Computed values

* hydroxylated (111)-oriented slab of bixbyite In2O3 with 3.4 bridged OH groups per nm², surface In atom (bonded to 5 O, and to Cl of the adsorbate; 1.7 Å below the adsorbate-free surface's top heavy atom; one of 2 alike) beside reacted SiMe3Cl (split into C3H9Si (on O) and Cl (on In)), coverage 0.56 per nm²: PBEsol ΔSCF on r2SCAN+rVV10 geometries (remark: its lab check passed, but had no case like this; other products may be lower) In 3d5/2 chemical shift referenced to the substrate's own In 3d5/2 line 0.39 eV